Calculated properties

Calculations on an unsupported (001) nanosheet comprising 6 cationic layers of m-HfO₂ (P21/c) (2×1 cell, bare, 1 Zr_Hf per 53 Å² cell, dopants in the outermost cation layer) with one-shot HSE06 on r2SCAN+rVV10 orbitals and geometries (remark: not checked against measurements) yield a solution energy (taking up monoclinic ZrO2 and giving off monoclinic HfO2) of -0.135 eV per Zr.